DFT results

Task: estimate the HSE result for CsRbPtH2 (R3m, #160).
Answer: calculated E_gap 3.18 eV

Task: estimate the PET-OMat-S (machine-learned potential) result for Ni5Ag (Cmmm, #65).
Answer: atomic volume 11.9 A^3/atom